Calculated properties

Task: estimate the RPBE ΔSCF on r2SCAN+rVV10 geometries result for an O atom (bonded to C, and to Pd of the surface) of intact adsorbed Mo(CO)6 on uncovered (111) face of palladium (coverage 0.95 per nm²) (remark: its lab check passed, but had no case like this; at best metastable, as a reacted form is lower).
Answer: core-level O 1s binding energy (from the Fermi level, calibrated to one measured line) 530.74 eV

Q: What does HSE06 ΔSCF on r2SCAN+rVV10 geometries give for an O atom (bonded to C, and to Zr of the surface) of intact adsorbed tBuCOOH on OH-terminated m-ZrO2(-111) (4.5 bridging OH nm⁻²) (coverage 0.75 per nm²) (remark: its lab check passed, but had no case like this; at best metastable, as a reacted form is lower)?
A: The core-level O 1s binding energy (from the vacuum level of the adsorbate-free surface, calibrated to one measured line) is 537.15 eV and the core-level O 1s binding-energy shift (relative to the substrate's own line) is 2.51 eV.

Q: What does r2SCAN ΔSCF give for an O atom (bonded to 2 Hf at 2.12 to 2.23 Å and 2 Zr at 2.20 to 2.33 Å; 3.2 Å from the defect's centre; 4.0 Å into the orthorhombic Hf0.5Zr0.5O2 from the electrode's outer plane that the polarization points towards) at interstitial O (1.9 Å into the orthorhombic Hf0.5Zr0.5O2 from the electrode's outer plane that the polarization points towards) in a stack of W(001)/Hf0.5Zr0.5O2 (orthorhombic)/W(001) + 6.0 O/nm² (remark: atoms' shifts narrowly missed their lab check; one small model of the interface; the stack has a lower, rebuilt form; includes a wider rearrangement of the stack; the oxide's binding energies are probably too high)?
A: The core-level O 1s binding energy (from the Fermi level, calibrated to one measured line) is 530.64 eV.

Task: estimate the PBEsol ΔSCF on r2SCAN+rVV10 geometries result for a surface O atom (bonded to 2 Ga, and to Sn of the adsorbate; 1.6 Å below the adsorbate-free surface's top heavy atom) beside the adsorbed product of the step O-SnBr3* + H2O → O-SnBr2(OH)* + HBr (earlier: SnBr4 binds at O-H and loses Br as HBr) on OH-terminated amorphous InGaZnO4 (6.9 OH nm⁻²) (coverage 0.86 per nm²) (remark: its lab check passed, but had no case like this; one small patch, and a learned potential made the glass; the surface is metastable, as it has a lower form; the product may have lower forms).
Answer: core-level O 1s binding energy (from the vacuum level of the adsorbate-free surface, calibrated to one measured line) 535.65 eV and core-level O 1s binding-energy shift (relative to the substrate's own line) 1.01 eV

Task: estimate the PBEsol ΔSCF on r2SCAN+rVV10 geometries result for a surface O atom (bonded to Ru, and to W of the adsorbate; 0.9 Å above the adsorbate-free surface's top heavy atom) beside the adsorbed product of the step WF6 → WF5* + F* on Ru(0001) with one hcp-bound O atom per four top-layer Ru atoms (2×2 periodicity) (coverage 0.99 per nm²) (remark: its lab check passed, but had no case like this; the product may have lower forms).
Answer: core-level O 1s binding energy (from the Fermi level, calibrated to one measured line) 530.89 eV

Q: What does r2SCAN ΔSCF on r2SCAN+rVV10 geometries give for a surface O atom (bonded to H and 3 Zn; donating an H bond to O; 1.6 Å below the adsorbate-free surface's top heavy atom) beside reacted EtSH (split into C2H5S (on Zn) and H2O (with OH from the slab, with no bond to the surface)) on hydroxylated wurtzite ZnO(10-10) with 3.0 terminal OH, 3.0 bridging OH and 3.0 H2O per nm² (coverage 0.75 per nm²) (remark: its lab check passed, but had no case like this; other products may be lower)?
A: The core-level O 1s binding energy (from the vacuum level of the adsorbate-free surface, calibrated to one measured line) is 536.53 eV, the core-level O 1s binding-energy shift (relative to the substrate's own line) is 1.58 eV, the initial-state part of the O 1s shift (relative to the substrate's own line) is 0.83 eV and the final-state (screening) part of the O 1s shift (relative to the substrate's own line) is 0.75 eV.

Task: estimate the HSE06 ΔSCF on r2SCAN+rVV10 geometries result for a surface O atom (bonded to H and Hf, and to Al of the adsorbate; 0.1 Å above the adsorbate-free surface's top heavy atom) beside the adsorbed product of the step O-AlMe(OiPr)* + H2O → O-Al(OH)(OiPr)* + CH4 (earlier: AlMe2(OiPr) monomer binds at O-H and loses Me as CH4) on surface-hydroxylated m-HfO2(-111) (2.3 OH_t and 2.3 OH_br per nm²) (coverage 0.76 per nm²) (remark: its lab check passed, but had no case like this; the product may have lower forms).
Answer: core-level O 1s binding energy (from the vacuum level of the adsorbate-free surface, calibrated to one measured line) 537.61 eV and core-level O 1s binding-energy shift (relative to the substrate's own line) 2.41 eV

Task: estimate the r2SCAN ΔSCF on r2SCAN+rVV10 geometries result for an O atom (in HO2; bonded to O, and to Si of the surface) of reacted O3 (split into OH (with H from the slab, on Si) and HO2 (with H from the slab, on Si)) on SiO2(101) (α-cristobalite) with 4.9 Si-H per nm² (coverage 0.61 per nm²) (remark: its lab check passed, but had no case like this; other products may be lower; less sure, as electrons probably drifted into a level that the hole pulls down).
Answer: core-level O 1s binding energy (from the vacuum level of the adsorbate-free surface, calibrated to one measured line) 538.83 eV, core-level O 1s binding-energy shift (relative to the substrate's own line) 1.10 eV and final-state (screening) part of the O 1s shift (relative to the substrate's own line) 0.11 eV

Q: What does HSE06 ΔSCF on r2SCAN+rVV10 geometries give for a surface O atom (bonded to 3 Al; 2.4 Å below the adsorbate-free surface's top heavy atom) beside reacted HfCl4 (split into Cl3Hf (on F) and Cl (on Al)) on fluorinated α-Al2O3(1-102) (8.2 nm⁻² terminal F, 8.2 nm⁻² bridging F) (coverage 0.82 per nm²) (remark: its lab check passed, but had no case like this; the surface is metastable, as it has a lower form; other products may be lower)?
A: The core-level O 1s binding energy (from the vacuum level of the adsorbate-free surface, calibrated to one measured line) is 540.01 eV and the core-level O 1s binding-energy shift (relative to the substrate's own line) is -1.20 eV.

Task: estimate the LAK ΔSCF on r2SCAN geometries result for an O atom (bonded to 1 Si at 1.68 Å, 2 Hf at 2.18 to 2.26 Å and 1 Ti at 2.34 Å; bonded to the added Si; 2.3 Å into the monoclinic HfO2(010) from the electrode's outer plane) at Si on Hf's site (3.1 Å into the monoclinic HfO2(010) from the electrode's outer plane) in a stack of monoclinic HfO2(010) between TiN(001) electrodes (remark: atoms' shifts narrowly missed their lab check; one small model of the interface; the stack has a lower, rebuilt form; includes a wider rearrangement of the stack; the oxide's binding energies are probably too high).
Answer: core-level O 1s binding energy (from the Fermi level, calibrated to one measured line) 532.90 eV

Task: estimate the r2SCAN ΔSCF on r2SCAN+rVV10 geometries result for a surface O atom (bonded to Ir, and to Si of the adsorbate; 0.8 Å above the adsorbate-free surface's top heavy atom) beside reacted SiBr4 (split into Br2Si (on Ir and O) and 2 × Br (on Ir)) on Ir(111) slab with a p(2×2) array of O adatoms in threefold fcc positions (¼ monolayer) (coverage 0.98 per nm²) (remark: its lab check passed, but had no case like this; other products may be lower).
Answer: core-level O 1s binding energy (from the Fermi level, calibrated to one measured line) 529.16 eV

Q: What does HSE06 ΔSCF on r2SCAN+rVV10 geometries give for an O atom (in OH; bonded to H, and to As of the surface; donating an H bond to O) of reacted H2O2 (split into OH (on As) and OH (on Ga)) on pristine In0.5Ga0.5As (110) facet (coverage 0.69 per nm²) (remark: its lab check passed, but had no case like this; the alloy is an ordered stand-in; other products may be lower)?
A: The core-level O 1s binding energy (from the vacuum level of the adsorbate-free surface, calibrated to one measured line) is 535.55 eV.

Q: What does r2SCAN ΔSCF on r2SCAN+rVV10 geometries give for an O atom (in CO; bonded to C) of the adsorbed product of the step W(CO)6 → W(CO)5* + CO* on pristine TiN (100) facet (coverage 0.86 per nm²) (remark: its lab check passed, but had no case like this; the program warned about the relaxation's electronic state; the product may have lower forms)?
A: The core-level O 1s binding energy (from the Fermi level, calibrated to one measured line) is 533.23 eV.

Q: What does r2SCAN ΔSCF on r2SCAN+rVV10 geometries give for an O atom (bonded to P, and to 2 Mo of the surface) of intact adsorbed BuPO3H2 on uncovered (110) face of molybdenum (coverage 0.65 per nm²) (remark: its lab check passed, but had no case like this)?
A: The core-level O 1s binding energy (from the Fermi level, calibrated to one measured line) is 532.39 eV.

Q: What does PBEsol ΔSCF on r2SCAN+rVV10 geometries give for a surface O atom (bonded to Ge, and to Zr of the adsorbate; level with the adsorbate-free surface's top heavy atom) beside the adsorbed product of the step O-H* + Zr(NMe2)4 → O-Zr(NMe2)3* + HNMe2 on Ge(100)-(2×1), with one OH and one H on each dimer, and every OH on the same side of the row (coverage 0.78 per nm²) (remark: its lab check passed, but had no case like this; the product may have lower forms)?
A: The core-level O 1s binding energy (from the vacuum level of the adsorbate-free surface, calibrated to one measured line) is 534.84 eV.

Task: estimate the r2SCAN ΔSCF on r2SCAN+rVV10 geometries result for an O atom (bonded to 2 O) of intact adsorbed O3 on uncovered (0001) face of cobalt (coverage 1.19 per nm²) (remark: at best metastable, as a reacted form is lower).
Answer: core-level O 1s binding energy (from the Fermi level, calibrated to one measured line) 532.59 eV